When Sc2SbTe [R-3m] is calculated with r2SCAN+rVV10, the elastic tensor component C11 is 123 GPa, the elastic tensor component C12 is 37.1 GPa, the elastic tensor component C13 is 50.4 GPa, the elastic tensor component C33 is 106 GPa, the elastic tensor component C44 is 57.2 GPa and the elastic tensor component C14 is 20.2 GPa.
We ran r²SCAN on ZnNi2Se3 [P-3m1] and found that its N(EF) is 0.17 per eV per atom.
When hexagonal Y3RhGa3Si2 [P-62m] is calculated with r²SCAN, the bulk modulus B0 is 102 GPa.
We ran r²SCAN on orthorhombic V12IrSi3 [Pmmm] and found that its ρ × λ (worst axis) is 18.5 ×10⁻¹⁶ Ω m².
When La2Pd4CuSi3 [P-4m2] is calculated with r²SCAN, the nearest-neighbour Pd–Si distance is 2.42 angstrom, the nearest-neighbour Pd–Cu distance is 2.50 angstrom and the nearest-neighbour La–Cu distance is 3.21 angstrom.
We ran r²SCAN on tetragonal CaY2Zn3 [P4/mmm] and found that its average Bader charge of Ca is 1.30 e, its average Bader charge of Y is 1.48 e and its average Bader charge of Zn is -1.42 e.
We ran r2SCAN+rVV10 on LaY4Te5 [Immm] and found that its ⟨V_Bader⟩(La) is 24.0 Å^3, its ⟨V_Bader⟩(Y) is 17.5 Å^3 and its ⟨V_Bader⟩(Te) is 41.0 Å^3.
When rhombohedral Sb2Te2S [R-3m] is calculated with HSE06 with spin–orbit coupling, the electron effective mass along the lightest direction is 0.056 m_0, the largest eigenvalue of the electron effective-mass tensor is 0.18 m_0, the conduction-band density-of-states effective mass is 0.064 m_0, the effective density of states at the conduction band edge at 300 K is 4.1e+17 per cm³, the mh is 0.10 m_0 and the minimum hole effective mass over all directions is 0.092 m_0.
We ran r²SCAN on Sc2HfZnN [P4/mmm] and found that its spectral width of the hyperbolic regime is 0.05 eV and its average interband contribution to Im(ε) in the 800–2500 nm range is 9.8.
We ran HSE06 on orthorhombic DyErAg2Te4 [Cmm2] (remark: 4f levels left out) and found that its computed bandgap is 1.41 eV.
When tetragonal Y2NiSb4 [P-4m2] is calculated with r2SCAN+rVV10, the Sb 5p orbital occupancy per atom is 3.5 and the occupied Sb 5p band center relative to the Fermi level is -2.90 eV.
When rhombohedral Ba2Ag12Al5 [R-3m] is calculated with r²SCAN, the L* is 84, the redness (a*) is 2, the CIELAB b* is 3 and the CIELAB chroma is 3.
We ran r2SCAN+U on trigonal Cs3Na2NpCl9 [P-3m1] and found that its m(Np) is 2.87 μB.
We ran r2SCAN+rVV10 on tetragonal Cs2TaSI5 [I4mm] and found that its conduction-band density-of-states effective mass is 1.7 m_0, its effective density of states at the conduction band edge at 300 K is 5.8e+19 per cm³, its splitting between the lowest and second-lowest conduction bands is 0.89 eV, its mh is 1.2 m_0, its mdh* is 2.4 m_0 and its Nv at 300 K is 9.5e+19 per cm³.
When FeGa2Se2S2 [C2] is calculated with HSE06, the computed minimum direct band gap is 2.93 eV.
When NiSn4 [Fddd] is calculated with r²SCAN, the volume-specific absorption cross-section σ_abs/V of a small sphere in H₂O (400–700 nm) is 8.9 μm²/μm³ and the volume-specific absorption cross-section σ_abs/V of a small sphere in H₂O (700–1350 nm) is 3.4 μm²/μm³.
When cubic ordered Hg0.25Cd0.75F2 [Pm-3m] is calculated with r²SCAN, the volume per atom is 13.3 Å3/atom.
We ran r2SCAN with spin–orbit coupling on tetragonal Cs2CaMgAs2 [P-4m2] and found that its valence-band spin splitting is 0.00 meV, its SOC-induced conduction-band spin splitting is 0.00 meV and its linear spin-splitting coefficient of the conduction band is 0.05 eV Å.
We ran r²SCAN on cubic Sc2IrPt [Fm-3m] and found that its interband contribution to ε2 at 3 eV is 5.9 and its interband contribution to ε2 at 5 eV is 16.
We ran r²SCAN on tetragonal HfPd5P [P4/mmm] and found that its ⟨V_Bader⟩(Hf) is 12.4 Å^3, its ⟨V_Bader⟩(Pd) is 16.6 Å^3 and its ⟨V_Bader⟩(P) is 13.2 Å^3.
We ran r²SCAN on olivine iron thiogermanate and found that its occupied S 3p band center relative to the valence band maximum is -3.84 eV.
We ran r2SCAN+rVV10 on tetragonal K3Cd2Cl7 [I4/mmm] and found that its volume per atom is 28.3 Å3/atom.
We ran r2SCAN+U on NaCe(CO3)2 [Pmc21] and found that its O 2p orbital occupancy per atom is 4.7 and its occupied O 2p band center relative to the valence band maximum is -4.94 eV.
When orthorhombic Mg3Ir4Ge4 [Immm] is calculated with r²SCAN, the real relative permittivity (n² − k²) at 633 nm is 2.3 and the Im(ε) at 633 nm is 17.